DFT results

crystal, symmetry, case, theory, remark, result, observed
tetragonal SnSr4Te5, I4/mmm, -, r²SCAN+SOC, "The undoped crystal's own electrons and holes change the coefficient by 10 μV/K or more up to 10¹⁸ per cm³ at 900 K, and the second set's often at heavier doping and lower temperature too. Those values hang on the gap, and on giving electrons and holes the same relaxation time. r2SCAN usually makes a gap too narrow. HSE06 gives these bands a gap of 1.08 eV", carrier concentration n = p in the undoped material at 600 K 5.9e+15 cm⁻³; carrier concentration n = p in the undoped material at 900 K 2e+17 cm⁻³, -
orthorhombic LaOS, Cmce, -, r²SCAN, -, "rms vibrational amplitude of La in the a direction at 298 K 0.076 Å; RMS atomic displacement (La, b axis, 298 K) 0.072 Å; La c-axis RMS displacement at 298 K 0.072 Å; rms vibrational amplitude of O in the a direction at 298 K 0.095 Å; RMS atomic displacement (O, b axis, 298 K) 0.081 Å; O c-axis RMS displacement at 298 K 0.082 Å", -
tetragonal Pd4Se, P-421c, -, r²SCAN, -, ħω_ph at 50% of cumulative ρ(77 K) 10 meV, -
Sn3(P2O7)2, P21/c, -, r²SCAN, -, average self-force constant of Sn 244 N/m; average self-force constant of P 993 N/m; average self-force constant of O 352 N/m, -
tetragonal MgCu2SiS4, I-42m, -, r²SCAN, -, effective LO phonon energy ħω_LO 47 meV, -
BaSbO2Cl, Cmcm, -, r²SCAN, -, electronic dielectric constant 3.76; ionic dielectric constant 6.67; RI 1.94; Δn 0.141; electronic zero-frequency reflectivity R(0) 0.102; high-frequency polarizability α∞ 12.1 Å³ per formula unit, -
monoclinic TiMgLa2O6, P21/c, at 600 K, r²SCAN, -, lattice thermal conductivity (κl) along [100] 2.6 W/m-K; κph ∥ b 2.2 W/m-K; lattice thermal conductivity along the c axis 2.6 W/m-K, -
orthorhombic GaY3S6, Cmc21, at 600 K, r²SCAN, -, a-axis lattice thermal conductivity of a single 100 nm grain 1.5 W/m-K; lattice contribution to the thermal conductivity along b within one grain of size 100 nm 1.2 W/m-K; κL ∥ c (within one 100 nm grain) 1.6 W/m-K, -
AgCs2SbCl6 double perovskite, -, electron transport, r²SCAN+SOC, -, Seebeck coefficient at room temperature and a carrier concentration of 1e+18 cm⁻³ -488 μV K⁻¹; Seebeck coefficient at room temperature and a carrier concentration of 1e+19 cm⁻³ -292 μV K⁻¹; Seebeck coefficient at room temperature and a carrier concentration of 1e+20 cm⁻³ -119 μV K⁻¹; Seebeck coefficient at room temperature and a carrier concentration of 1e+21 cm⁻³ -29 μV K⁻¹, -
hexagonal CdSe, P63mc, -, r²SCAN and r²SCAN+rVV10, -, electronic dielectric constant 6.45; ionic dielectric constant 3.28; RI 2.54; Δn 0.003; electronic zero-frequency reflectivity R(0) 0.189; high-frequency polarizability α∞ 8.74 Å³ per formula unit, "CdSe (wurtzite, P63mc): electronic permittivity 5.98 (averaged), refractive index 2.57 (single crystal), size of the birefringence 0.019 (single crystal)"
triclinic Ti3TeO8, P1, electron transport, r²SCAN+SOC, -, Seebeck coefficient at 600 K and a carrier concentration of 1e+18 cm⁻³ -790 μV K⁻¹; Seebeck coefficient at 600 K and a carrier concentration of 1e+19 cm⁻³ -592 μV K⁻¹; Seebeck coefficient at 600 K and a carrier concentration of 1e+20 cm⁻³ -394 μV K⁻¹; Seebeck coefficient at 600 K and a carrier concentration of 1e+21 cm⁻³ -198 μV K⁻¹, -
monoclinic IrAsP, P21/c, -, r²SCAN, -, hull distance 0.0 meV/atom; energy of cohesion 5.18 eV/atom; theoretical density 10.02 g/cc; spin-orbit-corrected formation energy per atom -0.708 eV/atom, -
TlZr2C MAX phase, -, -, r²SCAN, -, minimum Zr–C interatomic distance 2.31 Å; minimum Zr–Tl interatomic distance 3.19 Å, -
orthorhombic CoBi3O7, Ama2, -, r²SCAN+U, -, position of the strongest infrared absorption band 427 cm⁻¹; IR intensity of the most intense mode 651 km/mol; sum of infrared (IR) band intensities 8921 km/mol; maximum polar-mode LO frequency ωLO 590 cm⁻¹, -
Lu2O3, Ia-3, electrons, r²SCAN+SOC, -, Seebeck coefficient at 900 K and a carrier concentration of 1e+18 cm⁻³ -534 μV K⁻¹; Seebeck coefficient at 900 K and a carrier concentration of 1e+19 cm⁻³ -337 μV K⁻¹; Seebeck coefficient at 900 K and a carrier concentration of 1e+20 cm⁻³ -156 μV K⁻¹, -
orthorhombic Bi2SiO5, Cmc21, -, r²SCAN, -, electron Fröhlich coupling constant 2.45; polaronic binding energy of a conduction electron 122 meV; electron polaron effective mass 0.83 m0; hole polaron coupling constant (Froehlich alpha) 4.48; binding energy of the hole polaron 232 meV; effective LO phonon energy ħω_LO 48 meV, -
SrAl4S7, Pmn21, -, r²SCAN, -, phonon free energy at 50 K 49 meV/atom; phonon free energy at 100 K 46 meV/atom; phonon free energy at 200 K 31 meV/atom; phonon free energy at 298 K 8 meV/atom; phonon free energy at 600 K -102 meV/atom; phonon free energy at 1000 K -305 meV/atom, -
SC16 GaAs, Pa-3, at 300 K, r²SCAN, -, lattice heat conductivity 14 W/m-K; isotopically pure lattice thermal conductivity 15 W/m-K; lattice thermal conductivity at a grain size of 100 nm 6.0 W/m-K; thermal diffusivity due to phonons 7.8 mm²/s; CV 1.84 MJ/(m³ K); heat-capacity-weighted anharmonic phonon linewidth as a percentage of frequency 0.75, GaAs (F-43m): thermal conductivity 0.45 W/(cm K) (n-type)
tetragonal SnZn2Se4, I-4, at 600 K, r²SCAN+rVV10, -, cutoff frequency for 50% of the phonon heat transport 39 cm⁻¹; cutoff frequency for 90% of the phonon heat transport 72 cm⁻¹, -
tetragonal NbTaCu6S8, P-4m2, at 600 K, r²SCAN, -, a-axis lattice thermal conductivity of a single 100 nm grain 1.3 W/m-K; lattice contribution to the thermal conductivity along b within one grain of size 100 nm 1.3 W/m-K; κL ∥ c (within one 100 nm grain) 1.4 W/m-K, -
orthorhombic Mn3B4, Immm, at 600 K, r²SCAN, -, cubic-to-harmonic force ratio in percent at classical thermal displacements 20; four-phonon share of heat-carrying phonon scattering in per cent 5; Wigner coherence term as a percentage of total κL 1, -
trigonal PdBiSbO6, P312, -, HSE, -, electronic dielectric constant 6.04; RI 2.46; Δn 0.140; electronic zero-frequency reflectivity R(0) 0.178; high-frequency polarizability α∞ 17.8 Å³ per formula unit, -
monoclinic ZrCu2S3, C2/m, p-type conduction, r²SCAN+SOC, "The undoped crystal's own electrons and holes change the coefficient by 10 μV/K or more up to 10¹⁸ per cm³ at 600 K and up to 10¹⁹ at 900 K, and the second set's often at heavier doping and lower temperature too. Those values, of which some even have their sign reversed, hang on the gap, and on giving electrons and holes the same relaxation time. r2SCAN usually makes a gap too narrow. HSE06 gives these bands a gap of 1.39 eV", Seebeck coefficient at 600 K and a carrier concentration of 1e+18 cm⁻³ 548 μV K⁻¹; Seebeck coefficient at 600 K and a carrier concentration of 1e+19 cm⁻³ 532 μV K⁻¹; Seebeck coefficient at 600 K and a carrier concentration of 1e+20 cm⁻³ 338 μV K⁻¹; Seebeck coefficient at 600 K and a carrier concentration of 1e+21 cm⁻³ 158 μV K⁻¹, -
LiPdIn2, Fm-3m, -, r²SCAN, -, superconducting gap parameter Δ 0.024 meV; λL 33 nm; coherence length 7000 nm; phonon-enhanced Sommerfeld coefficient 3.4 mJ/(K² mol of formula units); Fermi-level density of states g(EF) summed over spin 0.26 per eV per atom; free-carrier plasma frequency 7.0 eV, -